Computed values

We ran DFT-PBEsol on rhombohedral Cd$_4$PbS$_4$Se (R3m) and found that its calculated smallest valence-to-conduction band gap at the same k-point is 0.931 eV.
When TaPd2 (Immm) (+3.6% biaxial strain in the (001) plane) is calculated with MS2, the average Fermi velocity is 4.768 10⁵ m/s.
We ran PET-OMAD-S+D3(BJ) (machine-learned potential) on triclinic WTeCl$_4$ (P$\bar{1}$) and found that its lowest Γ-point phonon frequency excluding acoustic modes (imaginary reported as negative) is 43.89 cm^-1.
When Ca2SiSe2S2 (Cc) is calculated with DFT-r2SCAN, the volume per atom is 24.6 Å³ per atom.